CuPd(110) on LaGaO3(010) (orthorhombic perovskite structure) by r²SCAN+rVV10 (remark: this method failed a lab check: a work of adhesion's change between two substrates) → work of separation 1.06 J/m², effective work of adhesion min(W_sep, 2γ_metal) 1.06 J/m², wetting angle 117 °
Ba5 Ga2 N4 (space group Cmce, no. 64) by r²SCAN+rVV10 → volume 25 A^3/atom